Simulation summary

clean monoclinic HfO$_{2}$(001) surface, surface Hf atom (bonded to 5 O, and to O of the adsorbate; 1.1 Å below the adsorbate-free surface's top heavy atom; one of 2 alike) beside intact adsorbed RuO4, coverage 0.95 per nm² / PBEsol ΔSCF on r2SCAN+rVV10 geometries (remark: its lab check passed, but had no case like this; the surface is metastable, as it has a lower form; its calibration, in a metal, may not carry over; a bond of the surface opens; less sure for a transition metal in a compound) / binding energy E$_{b}$ of the hafnium 4f7/2 level with respect to the vacuum level of the surface without adsorbates (calibrated to one measured line) 21.74 eV